monoclinic YAu3Ga2 (C2/m) by r²SCAN -> bulk elastic modulus 107 GPa
rhombohedral BaCa2Ag2Sn2 (R-3m) by r²SCAN -> bulk elastic modulus 39 GPa
cubic Be3Mn4Si3O12Te (P-43n) by r2SCAN+U -> bulk elastic modulus 120 GPa
Hf2Ni9Sb (P4/mmm) by r²SCAN -> bulk elastic modulus 194 GPa